Simulation summary

* fluorite-type SrCl<sub>2</sub> (Fm-3m), neutral Vac<sub>Sr</sub> defect, 24-atom cell: LAK M<sub>tot</sub> per cell 2 μB, maximum local spin moment 0.154 μB
* trigonal ordered W<sub>0.5</sub>Mo<sub>0.5</sub>S<sub>2</sub> (P-3m1), Re<sub>Mo</sub> defect, 1 in 8: r2SCAN (remark: doubtful: the moment doesn't fit the electron count, so bands are partly filled on this k-mesh) M<sub>tot</sub> per cell 0.500 μB, maximum local spin moment 0.153 μB
* monoclinic BaSi<sub>6</sub>N<sub>8</sub>O (Cm), Al<sub>Si</sub> defect (next to 3 N and 1 O), 1 in 12: r²SCAN+rVV10 M<sub>tot</sub> per cell 1 μB, maximum local spin moment 0.113 μB
* trigonal GeBi<sub>4</sub>Te<sub>7</sub> (P-3m1), neutral Ge<sub>i</sub> defect, 36-atom cell: r2SCAN (remark: doubtful: the moment doesn't fit the electron count, so bands are partly filled on this k-mesh) M<sub>tot</sub> per cell 0.862 μB, maximum local spin moment 0.079 μB